Computed values

With r²SCAN, we obtain for a Zn atom (bonded to 4 O; to 5 O without the defect; 3.96 Å from the defect) at an O vacancy (charge 0; the missing O was bonded to 2 In and 2 Ga; nearest metals Ga at 1.7 Å, In at 1.8 Å, In at 2.4 Å, Ga at 2.5 Å and In at 3.3 Å) in amorphous InGaZnO4 with a low mass density of 5.53 g cm⁻³ (remark: not checked against measurements; a learned potential made the glass; with the core hole its sign may differ) an initial-state chemical shift of the Zn 1s binding energy from its mean in the defect-free film of -0.23 eV and a Zn 1s binding energy shift in the initial-state approximation, relative to the same atom without the defect of 0.12 eV.